First-principles data

Pb3ZrTi2O9 in Cmm2, +3.6% uniaxial strain along [010], other dimensions held / PBE / mean distance to the nearest neighbour 2.027 Å / shortest distance from O to its first shell of neighbours 1.731 Å / longest distance from O to its first shell of neighbours 2.133 Å
Pb2OF5 in C2/m, in the Sn2OF5 lattice / PBEsol / mean distance to the nearest neighbour 2.090 Å / mean distance from the Pb site to its first shell of neighbours 2.204 Å